Pb5S4Se (R-3m), (11-20) surface, 8.6 Å film; r²SCAN; electron affinity 3.2 eV
Zn3PbSi2Cl18, sheet; HSE06@PBE; electron affinity 5.9 eV
Sb2Te3 (#166), two-dimensional crystal, 1L nanosheet; HSE06; electron affinity 4.1 eV
Mo2WS6 (#8), two-dimensional crystal, 2-layer; PBE+D3(BJ) (remark: doubtful); electron affinity 4.2 eV
Al2InSb3(11-20) (#156), 4.5 Å thick film; AM05; electron affinity 3.4 eV
Ga3AsN2(010) (#36), 8.9 Å thick film; GGA-PBEsol; electron affinity 4.1 eV
GaN, (110) film, about 8 Å thick; HSE06@PBE; electron affinity 4.0 eV
Si5C(100) (#119), slab thickness 3.6 Å, H-passivated; GGA-PBEsol; electron affinity 3.5 eV
CdZnTe2(110) (#122), 8.9 Å thick film; GGA-PBE; electron affinity 3.6 eV
Hg2Mg2S3Se(11-20) (#160), 4.2 Å thick film; GGA-PBE; electron affinity 3.7 eV
monoclinic HfO2 (P21/c), (001) surface, 5.2 Å film; GGA-PBE; electron affinity 3.0 eV [lab value: HfO2 (phase not stated): electron affinity 2.5 eV]
PbCl2, sheet; LAK; electron affinity 4.0 eV
PbSbO2Br(100) (#107), 7.9 Å thick film; GGA-PBE; electron affinity 3.6 eV
InS, sheet; GGA-PBEsol; electron affinity 4.5 eV
HfTiO4 (P2/c), (001) surface, 5.1 Å film; PBEsol0; electron affinity 3.1 eV
SiO2(110) (#20), 4.3 Å thick film; rev-vdW-DF2; electron affinity 3.0 eV [lab value: SiO2 (phase not stated): electron affinity 0.9 eV]